{"compound": "(100) TiTaCo₂Si₂ surface", "space_group": "No. 31", "system": "t_film = 3.6 Å", "method": "DFT (PBEsol)", "nearest-neighbor distance averaged over all atoms [Å]": 2.306, "z_max − z_min of the slab's atomic positions [Å]": 2.263, "separation of the closest pair of atoms [Å]": 2.215}
{"compound": "(100) bronze-phase titanium dioxide surface", "system": "t_film = 11.8 Å", "method": "DFT (PBE)", "nearest-neighbor distance averaged over all atoms [Å]": 1.851, "z_max − z_min of the slab's atomic positions [Å]": 10.17, "separation of the closest pair of atoms [Å]": 1.733}
{"compound": "NaZnSb", "space_group": "P4/nmm", "system": "(100) surface, 4.5 Å film", "method": "DFT (PBE)", "nearest-neighbor distance averaged over all atoms [Å]": 2.795, "z_max − z_min of the slab's atomic positions [Å]": 2.329, "separation of the closest pair of atoms [Å]": 2.666}
{"compound": "(010) oP10-iron tetraboride surface", "system": "t_film = 5.3 Å", "method": "DFT (PBEsol)", "nearest-neighbor distance averaged over all atoms [Å]": 1.730, "z_max − z_min of the slab's atomic positions [Å]": 4.646, "separation of the closest pair of atoms [Å]": 1.619}
{"compound": "nickel diarsenide (NiAs₂)", "system": "thin (111)-oriented layer, approx. thickness 10 Å, Bi instead of the outermost As", "method": "DFT (PBE)", "nearest-neighbor distance averaged over all atoms [Å]": 2.550, "thickness between the outermost atoms [Å]": 9.448, "distance from a substituted site to the nearest host atom in the film [Å]": 2.787}
{"compound": "(112̄0) TaSiC₂ surface", "space_group": "No. 160", "system": "t_film = 9.6 Å", "method": "DFT (PBEsol)", "nearest-neighbor distance averaged over all atoms [Å]": 1.907, "z_max − z_min of the slab's atomic positions [Å]": 8.171, "separation of the closest pair of atoms [Å]": 1.806}
{"compound": "(112̄0) MnCoSn surface", "space_group": "No. 194", "system": "t_film = 6.4 Å", "method": "DFT (PBEsol)", "nearest-neighbor distance averaged over all atoms [Å]": 2.537, "z_max − z_min of the slab's atomic positions [Å]": 4.832, "separation of the closest pair of atoms [Å]": 2.436}
{"compound": "(111) L12 lanthanum tristannide surface", "system": "t_film = 5.6 Å", "method": "DFT (PBE)", "nearest-neighbor distance averaged over all atoms [Å]": 3.264, "z_max − z_min of the slab's atomic positions [Å]": 2.721, "separation of the closest pair of atoms [Å]": 3.217}